| Compound | Case | Method | Remark | Orders of magnitude by which uptake on Ru(0001) is faster than on SiOCH at 150 °C |
|---|---|---|---|---|
| clean Ru(0001) vs. SiOCH modelled as methylated a-SiO₂ with 2.8 Si-CH₃/nm² and 1.4 OH/nm² | initial uptake of tricarbonyl(trimethylenemethane)ruthenium after the inhibitor (dimethylamino)trimethylsilane (100 Pa; a layer with a one-molecule gap in each cell wherever it stays, which leaves SiOCH with none), p_precursor = 10 Pa | transition-state theory on optB88-vdW//r²SCAN+rVV10 (no better than guessing on published processes) | r2SCAN+rVV10 missed its lab check on sticking probabilities; first steps on ideal surfaces, not a film's selectivity; one patch of a glass that a learned potential made; the slab may have a lower form; this approach missed its lab check on selectivity; uptake on Ru(0001) may be too high; uptake on SiOCH may be too low | 8.2 |